DFT results

tetragonal Hf4GeSi (I422) by r²SCAN -> G-modulus 105 GPa, modulus of elasticity in tension 254 GPa, Poisson coefficient 0.21, crystal density 12 g/cm^3, bulk modulus of elasticity 144 GPa, A_U 0.09
trigonal HgPtTeO6 (P-31c) by r²SCAN -> volume 13.0 Å3/atom
orthorhombic Ni3Pt (Imm2) by r²SCAN -> ρλ along the worst axis 11.2 ×10⁻¹⁶ Ω m², current spin polarisation P 52 %
Y4Ni2In5 (P2/m) by r²SCAN -> CIE L* 77, a* value 2, CIE b* 4, C* 5
monoclinic Cd5(BO3)3Cl (Cm) by HSE -> computed energy band gap 3.52 eV
cubic ThSb (thorium monoantimonide) (Pm-3m) by r2SCAN+rVV10 -> 6d orbital population per Th atom (occupied states) 2.8, 5f orbital population per Th atom (occupied states) 0.5, mean energy of the filled thorium 5f states measured from the Fermi level -1.55 eV, 5s orbital population per Sb atom (occupied states) 1.5, mean energy of the filled antimony 5s states measured from the Fermi level -9.27 eV, 5p orbital population per Sb atom (occupied states) 3.5
triclinic RbCuAuCl6 (P1) by r2SCAN+U+rVV10 -> m(Cu) 0.56 μ_B
cubic GdRh3C (Pm-3m) by r²SCAN -> DOS at the Fermi level 0.11 per eV per atom
hexagonal NbV6Sn6 (P6/mmm) by r²SCAN -> ΔE_f -0.13 eV per atom
sodalite-type Li4Be3(AsO4)3Cl by r²SCAN -> energy separation between the two highest valence bands 0.00 eV
BaRhO2 (Cmcm) by r²SCAN -> size of the O NMR quadrupolar coupling C_Q 5.00 MHz, frequency of the uppermost O NQR line 1.49 MHz
monoclinic PtSnF6 (C2/m) by r2SCAN+rVV10 -> elastic modulus c46 -17.5 GPa
monoclinic MnAu4 (C2/m) by r²SCAN -> minimum Au–Au interatomic distance 2.79 Å, shortest Mn–Au bond length 2.81 Å
hexagonal Fe3(BO3)F3 (P6_3/m) by r2SCAN+U -> 3d orbital population per Fe atom (occupied states) 6.2, iron 3d band centre (filled states only, valence band top at zero) -3.25 eV, 2p orbital population per B atom (occupied states) 1.0, boron 2p band centre (filled states only, valence band top at zero) -6.30 eV, 2p orbital population per O atom (occupied states) 5.1, oxygen 2p band centre (filled states only, valence band top at zero) -4.76 eV
Ag2ZrF6 (P42/mnm) by r2SCAN with spin–orbit coupling -> valence-band spin-splitting energy 0.00 meV, coefficient α of the SOC-induced valence-band spin splitting 0.00 eV Å, spin splitting of the conduction band 0.00 meV, linear spin-splitting coefficient of the conduction band 0.00 eV Å
monoclinic Pa2N3H (C2/m) by r²SCAN -> E_hull 0.0 meV per atom, E_coh 6.65 eV per atom, crystal density 10.6 g/cm^3, DFT+SOC formation energy -1.767 eV per atom
monoclinic Y10Ta4O25 (Pm) by r2SCAN with spin–orbit coupling -> valence-band spin-splitting energy 0.00 meV, spin splitting of the conduction band 0.00 meV
Sc2Cu3Ga5 (Cmc21) by r²SCAN -> N_3d(E_F) of Sc in states/(eV·Sc atom) 0.75, N_3d(E_F) of Cu in states/(eV·Cu atom) 0.082, N_4s(E_F) of Ga in states/(eV·Ga atom) 0.046, N_4p(E_F) of Ga in states/(eV·Ga atom) 0.27
tetragonal CrCo2Zn (P4/mmm) by r²SCAN -> size of the Co NMR quadrupolar coupling C_Q 24.5 MHz, frequency of the uppermost Co NQR line 5.25 MHz, principal EFG component V_zz at the Zn site -1.79 ×10²¹ V/m², (V_xx − V_yy)/V_zz at the Zn site 0.08, size of the Zn NMR quadrupolar coupling C_Q 5.27 MHz, frequency of the uppermost Zn NQR line 1.58 MHz
triclinic C12H38CuN16O12 (P-1) by r2SCAN+rVV10 -> 2p orbital population per N atom (occupied states) 3.7, nitrogen 2p band centre (filled states only, valence band top at zero) -5.72 eV, 1s orbital population per H atom (occupied states) 0.5, hydrogen 1s band centre (filled states only, valence band top at zero) -7.28 eV
TiPd8Cu2 (C2/m) by r²SCAN -> size of the Cu NMR quadrupolar coupling C_Q 3.48 MHz, frequency of the uppermost Cu NQR line 1.81 MHz
trigonal RbAgPdCl6 (P312) by r2SCAN+rVV10 -> E_hull 90 meV per atom, E_coh 2.81 eV per atom, crystal density 3.22 g/cm^3
ternesite (calcium silicosulfate) by r²SCAN -> K/μ 1.96, longitudinal elastic wave velocity (v_l) 6.69 km/s, v_t 3.69 km/s, average acoustic velocity 4.11 km/s, Debye temperature 516 K, minimum lattice thermal conductivity κ_min 1.4 W/(m·K)
rhombohedral K2Sn(BO3)2 (R-3m) by r²SCAN -> K/μ 2.33, longitudinal elastic wave velocity (v_l) 5.93 km/s, v_t 3.10 km/s, average acoustic velocity 3.47 km/s, Debye temperature 444 K, minimum lattice thermal conductivity κ_min 1.3 W/(m·K)